According to HSE12, a Li_Al center (next to 7 Al and 5 Mn) in γ2-Mn5Al8 [No. 160] (site fraction 1/16) has an electronic density of states near the Fermi level (within about 0.4 eV) of 0.343 states/eV per atom, an electron spin polarization in an energy window around E_F of -27.63 %, a total spin magnetic moment of the cell of 34.32 Bohr magnetons and a maximum local spin moment of 3.826 Bohr magnetons.
According to HSE06, a neutral V_In center in intermetallic HfNbIn [No. 107] (27-atom cell, chemical potentials of the pure elements) (remark: doubtful: it includes the strain energy of another functional's geometry) has an E_form of 2.21 eV.
At the PBEsol level, Nb substituting for Ru in B2 TiRu [Pm-3m] (12.5% Nb) shows an electronic density of states near the Fermi level (within about 0.4 eV) of 0.591 states/eV per atom.
According to rev-vdW-DF2, Li substituting for Zn in Sc3ZnAl2 [P4/mmm] (1 in 4) has an electronic density of states near the Fermi level (within about 0.4 eV) of 0.628 states/eV per atom.